At the DFT (r2SCAN) level, NaPaN2 in I41/amd shows a total magnetic moment per atom of 0.00 μB per atom.

At the r2SCAN with HSE06 band edges level, Cu on GaP(110) (remark: this method failed a lab check: a barrier's change between two contacts on one III–V crystal; this method failed a lab check: a barrier's change between two nitrides or other such compounds on Si or Ge) shows a Schottky barrier Φn of 1.23 eV and a Schottky barrier Φp of 0.999 eV. As measured, Cu on GaP has a Schottky barrier for electrons of 1.2 eV (298 K, chemically prepared surface, photoresponse).

At the r2SCAN+rVV10 level, P63/mmc C(0001) on P63/mmc ScTe(10-11) shows an ideal work of separation of 0.263 J/m2, a shortest interfacial contact distance of 2.47 Å and a V_CPD of 0.675 eV.

At the r2SCAN+rVV10 with HSE06 band edges level, SnO (001) grown on MgO (100) shows a barrier height for holes going from SnO to MgO of 1.91 eV and a barrier height for electrons going from MgO to SnO of -4.54 eV.

At the r2SCAN+rVV10 with HSE06 band edges level, cubic CuI (110) grown on CuGaO2 (01-12), coincidence cell 2 shows a barrier height for holes going from CuI to CuGaO2 of 0.745 eV and a barrier height for electrons going from CuGaO2 to CuI of 0.861 eV.

At the r2SCAN+rVV10 level, BaTiF6 (11-20) grown on BaSnF6 (11-20) shows an ideal work of separation of 0.781 J/m2, a shortest interfacial contact distance of 2.69 Å and an interface dipole (ID) of 0.0815 eV.

At the r2SCAN+rVV10 level, Sc2C (01-11) grown on SiB3 (010) (remark: this method failed a lab check: work of separation) shows an ideal work of separation of 3.00 J/m2.

At the r2SCAN+rVV10 level, Lu2O3 (110) grown on cubic CdS (110) shows an ideal work of separation of 0.793 J/m2, a shortest interfacial contact distance of 2.22 Å and an interface dipole (ID) of -1.59 eV.

At the DD-r2SCANH with spin-orbit coupling level, Li7CuTe2O10 in No. 2 shows an energy by which the lowest direct gap exceeds the band gap with the DD-r2SCANH functional of 0.11 eV.

At the r2SCAN+rVV10 level, NbC (100) grown on RbSmSe2 (10-14) (remark: this method failed a lab check: work of separation) shows an ideal work of separation of 0.629 J/m2.

At the r2SCAN+rVV10 level, F-43m InSb(110) on P42/mnm MnF2(100) shows an ideal work of separation of 0.552 J/m2, a shortest interfacial contact distance of 2.29 Å and an interface dipole (ID) of -0.219 eV.

According to DFT (r2SCAN), Gd3ZrO in No. 221 has a modulus of rigidity of 38 GPa and a Young modulus of 95 GPa.

According to DFT (r2SCAN), Bi2Re3O12 in No. 139 has a formation energy per atom of -1.65 eV atom⁻¹.

At the r2SCAN+rVV10 level, Zr5Te4 (110) grown on ZnSiN2 (100) shows a shortest interfacial contact distance of 2.16 Å and an interface dipole (ID) of -0.877 eV.

At the hybrid DFT (HSE06) level, CaCdAsF in No. 129 shows a theoretical minimum direct energy gap of 1.61 eV and a theoretical band gap with SOC of 1.51 eV.

According to r2SCAN+rVV10, bilayer BiOCl (remark: this method failed a lab check: normal stiffness) has a layer-breathing force constant per unit area (Kz) of 73.2 GPa/nm.